| formula | system | method | remark | quadrupole coupling C_Q of ¹⁷O [MHz] |
|---|---|---|---|---|
| amorphous InGaZnO4 | O atom (bonded to 3 In and 1 Zn; 2.78 Å from the defect) at an O vacancy holding one H (charge -1; as H on metal; the missing O was bonded to 3 In and 1 Ga; nearest metals Ga at 1.5 Å, Zn at 1.9 Å, Ga at 2.2 Å, Zn at 3.2 Å and Ga at 3.3 Å) | LAK on r2SCAN geometries | such values missed their lab check; a learned potential made the glass; metals trap two of the electrons, and in HSE06 such forms are almost never as stable as charge +1 | 1.26 |